DFT results

When orthorhombic Mg2CoV2O8 (space group Cmce, no. 64) (300 K) is calculated with r²SCAN+U, the phonon thermal conductivity is 7.9 W/m-K, the lattice thermal conductivity without isotope scattering is 8.0 W/m-K, the lattice thermal conductivity at a grain size of 100 nm is 5.1 W/m-K, the lattice thermal diffusivity is 2.9 mm²/s, the isochoric heat capacity per unit volume is 2.73 MJ/(m³ K) and the specific-heat-weighted anharmonic phonon linewidth in percent of frequency is 1.6.
We ran r²SCAN+rVV10 and r²SCAN on tetragonal ordered Mg0.2Cd0.8Te (space group I-4m2, no. 119) and found that its single-crystal elastic constant C11 is 63.7 GPa, its single-crystal elastic constant C12 is 25.3 GPa, its single-crystal elastic constant C13 is 36.3 GPa, its single-crystal elastic constant C33 is 51.7 GPa, its single-crystal elastic constant C44 is 19.1 GPa and its single-crystal elastic constant C66 is 8.0 GPa.
When trigonal ZnMnSe2 (space group P3m1, no. 156) (300 K) is calculated with r2SCAN, the cutoff frequency for 50% of the phonon heat transport is 43 cm-1 and the cutoff frequency for 90% of the phonon heat transport is 90 cm-1.
We ran r2SCAN on Ru4Al3B2 (space group P4/mmm) and found that its ω_max is 661 cm-1, its ⟨ωph⟩ is 305 cm-1, its Debye temperature θD from the average phonon frequency is 586 K, its largest gap in the phonon spectrum is 0 cm-1, its zero-point energy is 56.8 meV/atom and its gravimetric heat capacity at constant volume (298 K) is 0.364 J/(g K).